Calculated properties

Q: What does PBEsol+DMFT give for PdNiIn3 (P3m1)?
A: The largest persistent d-electron local moment in the paramagnet is 0.032 μ_B, the largest instantaneous d-electron local moment is 0.954 μ_B and the quasiparticle mass enhancement factor m*/mb is 1.134.

Q: What does DFT-HSE06 give for orthorhombic ordered In₀.₅Ga₁.₅AsBi (Amm2) (remark: doubtful: it includes the strain energy of another functional's geometry)?
A: The ΔHf is -0.17 eV/atom.

Task: estimate the PET-OMat-S (machine-learned potential) result for trigonal In₄N₂PBi (P3m1).
Answer: ΔHf 0.14 eV/atom

Task: estimate the DFT-PBEsol result for tetragonal KGaTe₂ (I4/mcm) (remark: doubtful).
Answer: low-frequency dielectric constant 11.9

Q: What does DFT-HSE06 give for orthorhombic LaLuSe₂F₂ (Amm2)?
A: The mass per unit volume is 5.904 g/cm3, the mean nearest-neighbour (NN) spacing is 2.494 Å, the avg. distance from Lu to its 3 NNs is 2.279 Å and the avg. distance from La to its 3 NNs is 2.452 Å.

Task: estimate the DFT-r2SCAN result for rhombohedral BSiAsN₄ (R3).
Answer: ΔHf -0.52 eV/atom

Q: What does DFT (LDA) give for tetragonal Mo₂TiC₃ (I4/mmm)?
A: The density of states within about 0.2 eV of the Fermi energy is 0.461 states/eV per atom.

Q: What does DFT-PBEsol give for rhombohedral InGa₃P₃Bi (R3m)?
A: The density of states within about 0.2 eV of the Fermi energy is 0.372 states/eV per atom.